Calculated properties

formula  space group  theory  result
Al$_2$Sr$_3$O$_6$  I4/mmm  r²SCAN  electron DOS mass 0.69 m_e; m*$_{DOS}$,h 2.19 m_e; smallest vertical gap to the next band up among states near the conduction band edge 1.66 eV; lightest principal electron mass 0.55 m_e; effective electron mass m$_n$* in the direction of largest mass 1.29 m_e; abs(E$_c$↑ − E$_c$↓) 0.00 eV
OsBa$_3$N$_3$  P6$_3$/m  r2SCAN+rVV10  electron DOS mass 4.45 m_e; m*$_{DOS}$,h 6.00 m_e; smallest vertical gap to the next band up among states near the conduction band edge 0.04 eV; lightest principal electron mass 0.69 m_e; effective electron mass m$_n$* in the direction of largest mass 4.29 m_e; abs(E$_c$↑ − E$_c$↓) 0.00 eV
CdBa$_2$Se$_3$  Pnma  r2SCAN+rVV10  electron DOS mass 0.28 m_e; m*$_{DOS}$,h 1.44 m_e; smallest vertical gap to the next band up among states near the conduction band edge 0.07 eV; lightest principal electron mass 0.20 m_e; effective electron mass m$_n$* in the direction of largest mass 0.41 m_e; abs(E$_c$↑ − E$_c$↓) 0.00 eV
ordered Mg$_{0.75}$Hg$_{0.25}$S  P-43m  a calculation of effective masses (r2SCAN on HSE06's structure, without spin-orbit coupling)  electron DOS mass 0.24 m_e; m*$_{DOS}$,h 5.28 m_e; average effective mass of holes 1.35 m_e; smallest vertical gap to the next band up among states near the conduction band edge 1.73 eV; lightest principal electron mass 0.24 m_e; effective electron mass m$_n$* in the direction of largest mass 0.24 m_e
AgNa$_2$Sb  Cmcm  r2SCAN+rVV10  electron DOS mass 0.55 m_e; m*$_{DOS}$,h 0.57 m_e; smallest vertical gap to the next band up among states near the conduction band edge 0.01 eV; lightest principal electron mass 0.24 m_e; effective electron mass m$_n$* in the direction of largest mass 0.76 m_e; abs(E$_c$↑ − E$_c$↓) 0.00 eV
ordered MgSnAs$_{1.5}$P$_{0.5}$  C2  r2SCAN+rVV10, without spin-orbit coupling, at 300 K  electron DOS mass 0.11 m_e; m*$_{DOS}$,h 0.68 m_e
ordered CuGaSe$_{0.5}$S$_{1.5}$  C2  r²SCAN  electron DOS mass 0.16 m_e; m*$_{DOS}$,h 0.87 m_e; smallest vertical gap to the next band up among states near the conduction band edge 1.14 eV; lightest principal electron mass 0.16 m_e; effective electron mass m$_n$* in the direction of largest mass 0.17 m_e; abs(E$_c$↑ − E$_c$↓) 0.00 eV
Mg$_2$Ge$_3$O$_8$  C2/m  r²SCAN  electron DOS mass 0.35 m_e; m*$_{DOS}$,h 11.08 m_e; smallest vertical gap to the next band up among states near the conduction band edge 3.01 eV; lightest principal electron mass 0.32 m_e; effective electron mass m$_n$* in the direction of largest mass 0.43 m_e; abs(E$_c$↑ − E$_c$↓) 0.00 eV
Zn$_2$MgAs$_2$  P-3m1  r2SCAN+rVV10  electron DOS mass 0.70 m_e; m*$_{DOS}$,h 1.40 m_e; smallest vertical gap to the next band up among states near the conduction band edge 1.20 eV; lightest principal electron mass 0.18 m_e; effective electron mass m$_n$* in the direction of largest mass 0.20 m_e; abs(E$_c$↑ − E$_c$↓) 0.00 eV
kyanite (Al$_2$SiO$_5$)  -  r2SCAN, without spin-orbit coupling, at 300 K  electron DOS mass 0.42 m_e; m*$_{DOS}$,h 4.59 m_e
ilmenite-type TiZnO$_3$  -  r2SCAN+rVV10  electron DOS mass 14.42 m_e; m*$_{DOS}$,h 6.24 m_e; smallest vertical gap to the next band up among states near the conduction band edge 0.05 eV; lightest principal electron mass 2.93 m_e; effective electron mass m$_n$* in the direction of largest mass 6.93 m_e; abs(E$_c$↑ − E$_c$↓) 0.00 eV
Cd4OS3  Pmn21  r2SCAN+rVV10  electron DOS mass 0.14 m_e; m*$_{DOS}$,h 1.45 m_e; smallest vertical gap to the next band up among states near the conduction band edge 1.58 eV; lightest principal electron mass 0.14 m_e; effective electron mass m$_n$* in the direction of largest mass 0.15 m_e; abs(E$_c$↑ − E$_c$↓) 0.00 eV